Simulation summary

Within r2SCAN+D3(BJ), LaH2Br (R-3m) is found to have an elastic constant C33 of 37.36 GPa, an elastic constant C44 of 9.62 GPa and a Poisson's ratio (Hill average) of 0.243.

Within PBEsol, tetragonal Sc₃CuO (#127) is found to have an elastic constant C33 of 202.1 GPa, an elastic constant C44 of 65.16 GPa, a Poisson's ratio (Hill average) of 0.254, a longitudinal speed of sound in a polycrystal of 6.649 km/s, a transverse speed of sound in a polycrystal of 3.816 km/s and an elastic Debye temperature of 504.6 K.

rhombohedral Sr₂SBr₂ (#166) was studied in LDA, where its elastic constant C33 equals 45.02 GPa, its elastic constant C44 equals 18.82 GPa and its Poisson's ratio (Hill average) equals 0.291.

Within HSE06, Sc4ZrCd5 (P4/mmm) is found to have an elastic constant C33 of 96.39 GPa, an elastic constant C44 of 69.88 GPa, a Poisson's ratio (Hill average) of 0.283, a longitudinal speed of sound in a polycrystal of 4.500 km/s, a transverse speed of sound in a polycrystal of 2.475 km/s and an elastic Debye temperature of 293.4 K.

hexagonal SrCuGe (#194) was studied in r2SCAN, where its elastic constant C33 equals 88.82 GPa, its elastic constant C44 equals 31.17 GPa, its Poisson's ratio (Hill average) equals 0.288, its longitudinal speed of sound in a polycrystal equals 4.290 km/s, its transverse speed of sound in a polycrystal equals 2.342 km/s and its elastic Debye temperature equals 271.9 K.

hexagonal Cd₄ZnGaN₂ (#187) (using the Co₄ZnGaN₂ cell parameters) was studied in PBEsol, where its elastic constant C33 equals 854.4 GPa, its elastic constant C44 equals 218.0 GPa and its Poisson's ratio (Hill average) equals 0.441.

rutile WO2 (P42/mnm) was studied in LDA, where its elastic constant C33 equals 568.8 GPa, its elastic constant C44 equals 159.4 GPa and its Poisson's ratio (Hill average) equals 0.296.

rhombohedral PdAgSn₆ (#148) was studied in PBEsol, where its elastic constant C33 equals 62.74 GPa, its elastic constant C44 equals 16.02 GPa, its Poisson's ratio (Hill average) equals 0.408, its longitudinal speed of sound in a polycrystal equals 3.210 km/s, its transverse speed of sound in a polycrystal equals 1.264 km/s and its elastic Debye temperature equals 147.2 K.

YNi3B2 (P6/mmm) (on the lattice of YRh3B2) was studied in r2SCAN, where its elastic constant C33 equals 157.9 GPa, its elastic constant C44 equals 70.10 GPa, its largest spin moment on one atom equals 0.000 μB, its Poisson's ratio (Hill average) equals 0.222, its longitudinal speed of sound in a polycrystal equals 5.129 km/s and its transverse speed of sound in a polycrystal equals 3.067 km/s.

Within GAM, Al3MoRu2 (P4/mmm) (on the lattice of Ti3MoRu2) is found to have an elastic constant C33 of 217.7 GPa, an elastic constant C44 of 122.1 GPa, a Poisson's ratio (Hill average) of 0.255, a longitudinal speed of sound in a polycrystal of 6.004 km/s, a transverse speed of sound in a polycrystal of 3.445 km/s and an elastic Debye temperature of 461.9 K.

rhombohedral Ba₄Pd₄Li₃AuZn₄ (#160) was studied in r2SCAN, where its elastic constant C33 equals 58.08 GPa, its elastic constant C44 equals 10.99 GPa, its Poisson's ratio (Hill average) equals 0.337, its longitudinal speed of sound in a polycrystal equals 3.208 km/s, its transverse speed of sound in a polycrystal equals 1.590 km/s and its elastic Debye temperature equals 183.0 K.

tetragonal Sn₂ZrO₄ (#135) was studied in HSE06, where its elastic constant C33 equals 178.9 GPa, its elastic constant C44 equals 25.43 GPa and its Poisson's ratio (Hill average) equals 0.344.

trigonal NaPbLaBr₆ (#143) was studied in PBEsol, where its elastic constant C33 equals 49.37 GPa, its elastic constant C44 equals 21.79 GPa, its Poisson's ratio (Hill average) equals 0.311, its longitudinal speed of sound in a polycrystal equals 3.157 km/s, its transverse speed of sound in a polycrystal equals 1.653 km/s and its elastic Debye temperature equals 181.2 K.

Within r2SCAN+D3(BJ), trigonal ordered MoS₀.₅Se₀.₅Te (#156) is found to have an elastic constant C33 of 51.66 GPa, an elastic constant C44 of 16.77 GPa and a Poisson's ratio (Hill average) of 0.212.

rhombohedral Sc₄AuAg₂Cd (#166) was studied in HSE06, where its elastic constant C33 equals 169.4 GPa, its elastic constant C44 equals 35.28 GPa, its Poisson's ratio (Hill average) equals 0.295, its longitudinal speed of sound in a polycrystal equals 4.461 km/s, its transverse speed of sound in a polycrystal equals 2.404 km/s and its elastic Debye temperature equals 292.2 K.

tetragonal Pb₄SnSeTe₄ (#139) was studied in PBEsol, where its elastic constant C33 equals 128.3 GPa, its elastic constant C44 equals 15.12 GPa, its median energy of the optical transitions equals 1.853 eV, its Poisson's ratio (Hill average) equals 0.251, its longitudinal speed of sound in a polycrystal equals 3.236 km/s and its transverse speed of sound in a polycrystal equals 1.867 km/s.

tetragonal Sr₂HfO₄ (#139) (pressure: 15 GPa) was studied in PBEsol, where its elastic constant C33 equals 353.2 GPa, its elastic constant C44 equals 60.57 GPa, its Poisson's ratio (Hill average) equals 0.304, its longitudinal speed of sound in a polycrystal equals 6.582 km/s, its transverse speed of sound in a polycrystal equals 3.491 km/s and its elastic Debye temperature equals 485.3 K.

Within HSE06, Ti2WB2 (P4/mbm) is found to have an elastic constant C33 of 447.1 GPa, an elastic constant C44 of 198.8 GPa, a Poisson's ratio (Hill average) of 0.198, a longitudinal speed of sound in a polycrystal of 7.582 km/s, a transverse speed of sound in a polycrystal of 4.651 km/s and an elastic Debye temperature of 679.4 K.

Within r2SCAN, rhombohedral Ca₄S₃ (#166) is found to have an elastic constant C33 of 91.85 GPa, an elastic constant C44 of 23.01 GPa, a Poisson's ratio (Hill average) of 0.246, a longitudinal speed of sound in a polycrystal of 6.012 km/s, a transverse speed of sound in a polycrystal of 3.489 km/s and an elastic Debye temperature of 388.8 K.

tetragonal Sc₅Sb₄S (#87) was studied in r2SCAN, where its elastic constant C33 equals 167.9 GPa, its elastic constant C44 equals 33.37 GPa, its Poisson's ratio (Hill average) equals 0.245, its longitudinal speed of sound in a polycrystal equals 5.118 km/s, its transverse speed of sound in a polycrystal equals 2.975 km/s and its elastic Debye temperature equals 341.2 K.

hexagonal LuF₃ (#176) was studied in PBEsol+U, where its elastic constant C33 equals 186.4 GPa, its elastic constant C44 equals 56.49 GPa, its Poisson's ratio (Hill average) equals 0.283, its longitudinal speed of sound in a polycrystal equals 4.229 km/s, its transverse speed of sound in a polycrystal equals 2.328 km/s and its elastic Debye temperature equals 332.5 K.

Within PBEsol, tetragonal BaNiPdP₄ (#119) is found to have an elastic constant C33 of 159.8 GPa, an elastic constant C44 of 53.71 GPa, a Poisson's ratio (Hill average) of 0.342, a longitudinal speed of sound in a polycrystal of 5.324 km/s, a transverse speed of sound in a polycrystal of 2.608 km/s and an elastic Debye temperature of 331.3 K.

Within PBEsol, Zr6AuBi2 (P-62m) is found to have an elastic constant C33 of 155.0 GPa, an elastic constant C44 of 66.78 GPa, a Poisson's ratio (Hill average) of 0.298, a longitudinal speed of sound in a polycrystal of 4.462 km/s, a transverse speed of sound in a polycrystal of 2.395 km/s and an elastic Debye temperature of 282.6 K.

tetragonal ZrPd₅Ga (#123) was studied in HSE06, where its elastic constant C33 equals 217.2 GPa, its elastic constant C44 equals 78.80 GPa, its Poisson's ratio (Hill average) equals 0.325, its longitudinal speed of sound in a polycrystal equals 4.934 km/s, its transverse speed of sound in a polycrystal equals 2.511 km/s and its elastic Debye temperature equals 332.1 K.